First-principles data

| Compound | Space group | Case | Theory | Remark | ⁶⁹Ga isotropic hyperfine coupling [MHz] | ⁶⁹Ga anisotropic hyperfine parameter b (A∥ = a + 2b) [MHz] |
|---|---|---|---|---|---|---|
| wurtzite GaN | P63mc | interstitial Mo, charge +3, spin 3/2, about Cs symmetry, nucleus: Ga with 4 N at 1.91 to 2.02 Å, 2.81 Å from the atom with the most spin | PBEsol on HSE06 geometries | the isotropic part lacks core polarization | 16.0 | -0.52 |
| monoclinic Ga2O3 | - | N_O-Zn_Ga complex, charge +3, spin 1/2, on the Ga site with 4 O at a mean 1.84 Å and the O site with 3 Ga at a mean 1.91 Å, about Cs symmetry, nucleus: Ga with 6 O at 1.86 to 2.25 Å, 2.62 Å from the atom with the most spin | DD-PBE0 on HSE06 geometries | the isotropic part lacks core polarization | 42.4 | 2.86 |